Calculated properties

r²SCAN predicts that the V-Co-Ru-Ir compound VCoRuIr [Pmmm] has a reflectance (450 nm) of 69 %, a reflectance (550 nm) of 70 %, a reflectance (633 nm) of 69 % and a reflectance (650 nm) of 69 %.

r²SCAN gives the Sr-Mg-Pt-Sn compound Sr2MgPt3Sn4 [P-4m2] a reflectance (450 nm) of 33 %, a reflectance (550 nm) of 52 %, a reflectance (633 nm) of 58 % and a reflectance (650 nm) of 59 %.

r²SCAN gives Y2Pd3Al5 [Ibam] a reflectance (450 nm) of 42 %, a reflectance (550 nm) of 50 %, a reflectance (633 nm) of 53 % and a reflectance (650 nm) of 54 %.

r²SCAN predicts that the cerium iron germanide CeFe2Ge2 [I4/mmm] has a reflectance (450 nm) of 43 %, a reflectance (550 nm) of 49 %, a reflectance (633 nm) of 52 % and a reflectance (650 nm) of 53 %.

r²SCAN predicts that CaSc4Ag5 [P4/mmm] has a reflectance (450 nm) of 38 %, a reflectance (550 nm) of 38 %, a reflectance (633 nm) of 48 % and a reflectance (650 nm) of 51 %.

r²SCAN gives the In-Ga-Sn compound In4GaSn2 [R-3m] a reflectance (450 nm) of 80 %, a reflectance (550 nm) of 75 %, a reflectance (633 nm) of 80 % and a reflectance (650 nm) of 81 %.

r²SCAN gives the Ca-Au-Sn compound CaAu4Sn5 [Immm] a reflectance (450 nm) of 53 %, a reflectance (550 nm) of 63 %, a reflectance (633 nm) of 65 % and a reflectance (650 nm) of 65 %.

r²SCAN predicts that the Sr-Sc-Zn compound SrSc4Zn5 [P4/mmm] has a reflectance (450 nm) of 49 %, a reflectance (550 nm) of 49 %, a reflectance (633 nm) of 51 % and a reflectance (650 nm) of 51 %.